First-principles data

[transition-state theory on rev-vdW-DF2//r2SCAN+rVV10] a-SiO2 slab with 4.1 surface OH per nm², reaction O-H* + Hf(MeCp)2Me(OMe) → O-Hf(MeCp)2(OMe)* + CH4 (Hf(MeCp)2Me(OMe) = methoxo(methyl)bis(methylcyclopentadienyl)hafnium) at a full inhibitor layer of bis(dimethylamino)dimethylsilane (bound by SiMe2(NMe2)2 + H* → SiC4H12N* + C2H7N; 2.1 per nm²), 1.45 nm² supercell, gas pressure 10 Pa (remark: not checked against measurements; one patch of a glass that a learned potential made; the slab has a lower form; with estimated vibrations): log10 of the net rate per site in s⁻¹, ignoring competing reactions (150 °C) = -10.5, log10 of the net rate per site in s⁻¹, ignoring competing reactions (250 °C) = -8.9, log10 of the net rate per site in s⁻¹, ignoring competing reactions (350 °C) = -7.8
[transition-state theory on ωB97M-V//r2SCAN+rVV10] beta-Si3N4 (0001) with 6.0 OH and 6.0 NH groups per nm², reaction Ru(cymene)(chd) → Ru(cymene)* + chd (Ru(cymene)(chd) = (1,3-cyclohexadiene)(p-cymene)ruthenium), 1.50 nm² supercell, gas pressure 10 Pa (remark: r2SCAN+rVV10 missed its lab check on sticking probabilities; a lower path may exist; from a constrained structure, not a true saddle; the slab has a lower form; with estimated vibrations): log10 of the net rate per site in s⁻¹, ignoring competing reactions (150 °C) = -31.0, log10 of the net rate per site in s⁻¹, ignoring competing reactions (250 °C) = -25.4, log10 of the net rate per site in s⁻¹, ignoring competing reactions (350 °C) = -21.6, log10 of the net rate per site in s⁻¹, ignoring competing reactions (450 °C) = -18.8
[transition-state theory on r2SCAN+rVV10] bare Ru(0001), reaction Hf(MeCp)2Me(OMe) → C14H19HfO* + H* (by C-H scission; Hf(MeCp)2Me(OMe) = methoxo(methyl)bis(methylcyclopentadienyl)hafnium) at a full inhibitor layer of pyridine (bound by pyridine → pyridine*; 2.5 per nm²), less one molecule per cell,, 1.57 nm² cell, gas at 10 Pa (remark: not checked against measurements; an unconfirmed saddle; assumes that the H is carried off; with estimated vibrations): log10 of the net rate per site in s⁻¹, ignoring competing reactions (150 °C) = 4.1, log10 of the net rate per site in s⁻¹, ignoring competing reactions (250 °C) = 4.1, log10 of the net rate per site in s⁻¹, ignoring competing reactions (350 °C) = 4.0
[transition-state theory on ωB97M-V//r2SCAN+rVV10] amorphous Al2O3 with 7.2 OH per nm², reaction C6H6N* + H2O → aniline + OH* at a full inhibitor layer of aniline (bound by aniline + OH* → C6H6N* + H2O; 4.5 per nm²), 1.11 nm² cell, gas at 10 Pa (remark: r2SCAN+rVV10 missed its lab check on layers' densities and losses; a higher saddle may lie on the way; one patch of a glass that a learned potential made; the loss may only thin the layer; the slab has a lower form): log10 of the net rate per site in s⁻¹, ignoring competing reactions (150 °C) = -4.9, log10 of the net rate per site in s⁻¹, ignoring competing reactions (250 °C) = -3.8, log10 of the net rate per site in s⁻¹, ignoring competing reactions (350 °C) = -3.1, log10 of the net rate per site in s⁻¹, ignoring competing reactions (450 °C) = -2.5